Computed values

With r²SCAN+rVV10, we obtain for Ho21Cs6S34Cl (C2/m, No. 12) a ratio of bulk modulus to shear modulus of 1.72, a longitudinal wave velocity of 4.04 km s⁻¹, a transverse sound velocity of 2.31 km s⁻¹, a mean acoustic wave velocity of 2.57 km s⁻¹, a TD of 255 K and a lower limit of lattice thermal conductivity of 0.54 W m-1 K-1.
With DFT-r2SCAN, we obtain for Mo5Ti (Cmmm, No. 65) an ε′(633 nm) of -2.8 and an ε2 at 633 nm of 30.